{"formula": "O₂ adsorbed on α-cristobalite SiO₂(101) with 4.9 × 10¹⁴ single silanols per cm²", "case": "coverage 0.61 per nm², intact", "xc": "HSE06-D3//r²SCAN+rVV10", "remark": "the same calculation in r2SCAN+rVV10 missed its lab check", "ΔE_ads (negative means binding) [eV]": -0.11}
{"formula": "CF₃COOH on Si(111) whose top Si atoms each carry one H", "case": "coverage 0.87 per nm², intact", "xc": "rev-vdW-DF2//r²SCAN+rVV10", "remark": "not checked against measurements; at best metastable, as a reacted form is lower in r2SCAN+rVV10", "ΔE_ads (negative means binding) [eV]": -0.24}
{"formula": "WOCl₄ on fluorinated α-Al₂O₃(0001), bridging F density 15.3 × 10¹⁴ cm⁻²", "case": "coverage 0.73 per nm², intact", "xc": "ωB97M-V//r²SCAN+rVV10", "remark": "not checked against measurements", "ΔE_ads (negative means binding) [eV]": -0.51}
{"formula": "Ru(CO)4 adsorbed on Ru(0001) precovered with 9.8 H per nm²", "case": "1.02 nm² cell", "xc": "rev-vdW-DF2", "remark": "this method missed its lab check on clean surfaces; it may split as it lands", "binding energy to the surface (negative if bound) [eV]": -3.44}
{"formula": "MoOCl4 adsorbed on hydroxylated monoclinic HfO2(-111), with 2.3 terminal OH and 2.3 bridging OH per nm²", "case": "coverage 0.76 per nm², intact", "xc": "rev-vdW-DF2//r²SCAN+rVV10", "remark": "not checked against measurements; partly dissociated, with a bond stretched by over 18%; a bond of the surface opens", "ΔE_ads (negative means binding) [eV]": -2.14}